First-principles data

[PBEsol (partly with r2SCAN force constants) + T-matrix and Boltzmann transport] wurtzite zinc oxide, Ba on the Zn site, defect charge q = 0, n_def = 1 × 10^20 cm^-3, T = 300 K, RTA solution (remark: the same calculation in r2SCAN missed its lab check; may not be converged in the phonon mesh): phonon frequency (below which 50% of the heat is carried) = 2.6 THz, phonon mean free path (below which 50% of the heat is carried) = 40 nm
[DFT-r2SCAN] Ti (space group P63/mmc), interstitial Pd: magnetic moment of Pd = 0 μB, relaxation volume = 16.9 Å³, shortest Pd-Ti distance = 2.35 Å
[rev-vdW-DF2] bare CoSi2(111), ending in a Si-Co-Si trilayer, ordered monolayer of the carboxylic acid C5H10O2 (R-COOH → RCOO* + ½ H2, R = butyl), molecules packed at 5.47 per nm², 2 to a cell (remark: includes a rearrangement of the surface): number of gauche bonds in the tails = 0 per cell, mean number of bonds to the surface = 2 per molecule, mean bond length from the molecule's O to the surface's Si = 1.83 Å, bond length from the molecule's O to the surface's Co = 2.02 Å
[DFT-HSE06] 4H-silicon carbide, Rh interstitial, 4H polytype, charge +1, spin 1, about C3v symmetry, nucleus: C with 4 Si at 1.85 to 2.04 Å and 1 Rh at 2.19 Å, 2.19 Å from the atom with the most spin, mean of 3 alike (remark: the ground state is unsure): principal ¹³C hyperfine value (smallest in size) = 12.5 MHz, principal ¹³C hyperfine value (middle in size) = 12.8 MHz, principal ¹³C hyperfine value (largest in size) = 21.3 MHz, core-polarization part of the isotropic ¹³C hyperfine coupling = -1.46 MHz
[transition-state theory on r2SCAN+rVV10 with PBEsol's prefactor] Ir monomer at an A step (square microfacet) on Pd(111) (remark: this method missed its lab check on barriers; the adatom is metastable, as it's lower once it enters or rearranges the surface; functionals disagree on its spin; the slab's magnetism may be an artefact): rate per path of descending the step by a hop (25 °C) = 1.1 s⁻¹, rate per path of descending the step by a hop (100 °C) = 320 s⁻¹, rate per path of descending the step by a hop (250 °C) = 210000 s⁻¹, rate per path of descending the step by a hop (400 °C) = 7.5e+06 s⁻¹
[LAK with a full core hole on r2SCAN geometries] amorphous multicomponent oxide with In, Ga and Zn cations in a mole ratio of 3:1:2, O atom (neighbours Ga at 1.93 Å (which has 4 O), Zn at 1.98 Å (4 O), In at 2.27 Å (5 O), In at 2.31 Å (6 O); 2.77 Å from the defect) at an O vacancy (charge +2; the missing O was bonded to 2 In, 1 Ga and 1 Zn; nearest metals In at 1.9 Å, Ga at 2.0 Å, In at 2.6 Å, In at 2.9 Å and Zn at 3.2 Å), convolved with a 1 eV broadening function, energies calibrated on the observed peak of ZnO (remark: such values missed their lab check; a learned potential made the glass; includes a lasting rearrangement of the glass): onset of the O K-edge absorption (where the cross-section reaches 0.25 Mb) = 532.03 eV, centroid of the O K-edge absorption (over 528 to 548 eV) = 538.17 eV, peak energy of the O K-edge absorption (1st of 2 peaks) = 533.4 eV, peak energy of the O K-edge absorption (2nd of 2 peaks) = 534.9 eV
[DFT-PBEsol] bare Co(0001), band of the Mo-Cl stretch of Cl bonded to Co and Mo (mixed with the symmetric Co-O stretch of O bonded to two Co and Mo; 2 modes per cell) at the reacting site after the step MoO2Cl2 → MoOCl2* + O*, 0.8 nm² cell (remark: not checked against measurements; the product may have lower forms): infrared intensity (per cell, field normal to the surface) = 3.0 km/mol
[r2SCAN+rVV10] clean Mo(110), O atom (bonded to C and Hf, and to Mo of the surface; one of 3 alike) of intact adsorbed Hf(OiPr)4, adsorbed at an areal density of 0.65/nm²: bond length O-C = 1.43 Å, bond length O-Hf = 2.12 Å, bond length O-Mo (to the surface) = 2.19 Å, height above the adsorbate-free surface's top heavy atom = 2.3 Å
[DD-PBE0 on HSE06 geometries] theta-aluminum oxide (space group C2/m), N on the O site adjacent to an Al vacancy, charge -3, spin 1/2, on the Al site with 4 O at a mean 1.77 Å and the O site with 3 Al at a mean 1.83 Å, about Cs symmetry, nucleus: Al with 4 O at 1.75 to 1.78 Å, 4.25 Å from the atom with the most spin: quadrupole coupling eQVzz/h of ²⁷Al = 5.15 MHz, net spin on the atom (in its Voronoi cell) = 0.002 electrons
[RPBE//r2SCAN+rVV10] α-cristobalite SiO2(101) with single silanols (one OH per surface Si) at 4.9 per nm², reaction O-W(NtBu)2(NMe2)* + O3 → O-W(NtBu)2(NMeCH2-OOOH)* (oxidant's insertion; following O-H* + W(NtBu)2(NMe2)2 → O-W(NtBu)2(NMe2)* + HNMe2; the grafted W is bonded to one O of the surface), lateral cell area of 1.63 nm² (remark: not checked against measurements): reaction energy (from the separated reactants to the product) = -1.14 eV, reaction energy (from the separated reactants to the product, at the best site found) = -1.54 eV
[TASK] oxygen interstitial near the heterointerface of an amorphous Al2O3 film on amorphous InGaZnO4, site 2.3 Å deep on the a-Al2O3 side of interface 1, coordination 1 Al + 1 In + 1 O for q = +1, 2 Al + 1 In for q = -2 (remark: one site in one model; a metastable level in HSE06; the glass itself may hold the carrier; includes a wider rearrangement of the stack; the defect moves or rebonds away from this site; not converged with the cell's size; its depth differs with its charge; the same calculation in HSE06 missed its lab check): transition level above valence band of amorphous InGaZnO4 (-1/-2) = 0.70 eV
[DFT-r2SCAN] ruthenium (space group P63/mmc), complex of an interstitial O atom and a substitutional P_Ru defect, separated by 2.98 Å, 3 host atoms adjacent to both, 4 Ru around O, 96-site supercell: change in the relaxation volume on pairing = 0.6 Å³, largest displacement of a host atom = 0.40 Å, Bader charge of O = -0.96 e, shortest O-Ru distance = 1.87 Å, Bader charge of P = -0.34 e, shortest P-Ru distance = 2.50 Å
[DFT-r2SCAN] zinc-blende ZnS (space group F-43m), Cl diffusing interstitially, path: the lowest for long-range travel, charge +1 (remark: a rival form or path lies close; not checked against measurements): migration barrier at a hydrostatic volume change of -1.5% = 0.716 eV, migration barrier at a hydrostatic volume change of +1.5% = 0.730 eV, migration barrier at -2% biaxial strain in the (001) plane in the most favourable orientation = 0.726 eV, migration barrier at +2% biaxial strain in the (001) plane in the most favourable orientation = 0.760 eV, migration barrier at -1% strain under uniaxial stress along [110] in the most favourable orientation = 0.751 eV, migration barrier at +1% strain under uniaxial stress along [110] in the most favourable orientation = 0.751 eV
[LAK on r2SCAN geometries] ZnSe (F-43m) at 6.25% Cl occupancy of the Se site (1.4×10²¹ Cl atoms per cm³), periodically doped with neutral impurities, r2SCAN cell parameters from before doping, excluding SOC (remark: not checked against measurements): shift of the valence band edge on doping (aligned at the host's cores) = -0.126 eV, spectral weight kept by the valence band edge = 93 %, share of the valence band edge on Cl = 1.1 %, shift of the conduction band edge on doping (aligned at the host's cores) = -0.187 eV, spectral weight kept by the conduction band edge = 97 %, share of the conduction band edge on Cl = 2.8 %
[DFT (LDA)] polar orthorhombic (Pca21) ZrO2 with La on 6.25% of the cation sites and Nb on 6.25% of the cation sites, film constrained in plane to the (001) net of the polar phase, biaxially strained by +2%, own lowest-energy orientation, alloy modeled by one Zr28La2Nb2O64 SQS (remark: not checked against measurements): shortest edge of the pseudocubic cell = 4.980 Å, middle edge of the pseudocubic cell = 5.153 Å, longest edge of the pseudocubic cell = 5.335 Å
[optB88-vdW//rev-vdW-DF2] CH3CCHC adsorbed on Ir(100) (remark: the same calculation in rev-vdW-DF2 missed its lab check): formation energy (against CH4(g) and H2(g)) = 3.08 eV